First-principles data

H2O adsorbed on Mo/Si-terminated tetragonal MoSi2(110) by RPBE//rev-vdW-DF2 (remark: the same calculation in rev-vdW-DF2 missed its lab check on binding energies) → harmonic free energy of adsorption at 10 Pa and 200 °C 0.77 eV, harmonic free energy of adsorption at 10 Pa and 300 °C 0.98 eV, harmonic free energy of adsorption at 10 Pa and 400 °C 1.19 eV
MoOBr$_2$ adsorbate on Mo(111) by optB88-vdW//rev-vdW-DF2 (remark: the same calculation in rev-vdW-DF2 missed its lab check on binding energies) → harmonic free energy of adsorption at 10 Pa and 200 °C -5.03 eV, harmonic free energy of adsorption at 10 Pa and 300 °C -4.72 eV, harmonic free energy of adsorption at 10 Pa and 400 °C -4.42 eV
C$_2$H$_4$ adsorbate on Ru(10$\bar{1}$5) by rev-vdW-DF2 (remark: this method missed its lab check on binding energies) → harmonic free energy of adsorption at 10 Pa and 200 °C -0.60 eV, harmonic free energy of adsorption at 10 Pa and 300 °C -0.35 eV, harmonic free energy of adsorption at 10 Pa and 400 °C -0.11 eV